We ran PET-MAD-S 1.6 (machine-learned potential) on orthorhombic TlPbI$_{3}$ (Cmcm, no. 63) (+3.6% (001) biaxial strain) and found that its total energy per atom referenced to zero strain is 8.785 meV atom⁻¹ and its mean in-plane stress (negative in compression) is 0.890 GPa.